Simulation summary

At the HSE06 ΔSCF on r2SCAN+rVV10 geometries level, a surface Zn atom (bonded to 3 O and 2 F; 1.4 Å below the adsorbate-free surface's top heavy atom) beside intact adsorbed EtSH on fluorinated w-ZnO(10-10), 11.9 F nm⁻² (areal coverage of 0.75 per square nanometer) (remark: its lab check passed, but had no case like this; the surface is metastable, as it has a lower form; its calibration, in a metal, may not carry over; a bond of the surface opens) shows a Zn 2p3/2 binding energy (referenced to the vacuum level of the adsorbate-free surface, calibrated to one measured line) of 1028.26 eV.